Ba4 Fe2 I5 Te4 in I4/m
functional: r2SCAN+rVV10
V/N: 37.7 Å³ per atom